{"compound": "a-InGaZnO4 model prepared by cooling at 270 K/ps", "system": "Ga atom (bonded to 4 O; 3.34 Å from the defect) at interstitial H (charge -1; as H on metal; nearest metals Zn at 1.6 Å, In at 1.8 Å, Zn at 3.0 Å, Ga at 3.2 Å and In at 3.3 Å)", "method": "r²SCAN", "remark": "such values missed their lab check; a learned potential made the glass; usually not the lowest form at this charge; includes a lasting rearrangement of the glass", "⁷¹Ga quadrupole coupling constant (C_Q) [MHz]": 26.3, "asymmetry parameter of the nuclear quadrupole interaction": 0.76}
{"compound": "alpha-quartz SiO2", "space_group": "P3221", "system": "S on O's site, in its lowest form at each charge", "method": "r²SCAN", "remark": "the supercell may bias an open shell's anisotropy; not checked against measurements", "lowest eigenvalue of the elastic dipole tensor in charge state +1, with the Fermi level at the VBM (positive for lattice expansion) [eV]": 0.2, "intermediate principal value of the elastic dipole tensor (positive = expansive) for charge state +1, Fermi level at the VBM [eV]": 1.7, "largest eigenvalue of the defect force-dipole tensor at charge +1, with the Fermi level at the valence band edge (positive when the defect expands the lattice) [eV]": 6.9}